Calculated properties

With HSE06-D3(BJ)//r²SCAN+rVV10, we obtain for the reaction Sb(CH3)3(g) → Sb(CH3)2* + CH3* (dissociative adsorption) at two neighbouring rebonded atoms at a step's foot (bare Si and bare Si) on H-covered Si(001)-(2×1) with rebonded SB step edges, apart from the reacting sites (4.73 nm² cell) (remark: not checked against measurements) a pre-reaction adsorption energy, negative when bound of -1.78 eV and an E_rxn (product vs. separated reactants) of -3.34 eV.

With ωB97M-V//r²SCAN+rVV10, we obtain for the etch step (*O)SiF3 + HF(g) → *OH + SiF4(g) (HF breaking the last Si-O back bond; once the site has reacted with 2 HF) on hydroxylated α-cristobalite SiO2(101) with 4.9 single silanols per nm² (1.63 nm² cell) (remark: not checked against measurements) a binding energy of the reactant on the surface before reaction (negative if bound) of -0.62 eV, a reaction energy from the separated reactants to the separated products of -0.06 eV, a most favorable ΔEr among the sites examined, with reactants and products both at infinite separation of -0.13 eV, an energy change from the separated reactants to the products as adsorbed, desorption not included of -0.37 eV and an E_des of the gaseous product of 0.31 eV.